First-principles data

crystal; symmetry; system; functional; strain component in the direction normal to (001) [%]
Fe6ZnGe; P4/mmm; +0.8% biaxial strain in the (001) plane; DFT-r2SCAN; -1.119
In₄TaHf; #123; biaxially strained by +2% in the (001) plane; DFT-r2SCAN; -1.071
VK₃O₄; #121; biaxially strained by -2% in the (001) plane; DFT-r2SCAN; 2.853
GaAlN2; I-42d; -2.25% biaxial strain in the (001) plane; DFT-r2SCAN; 2.288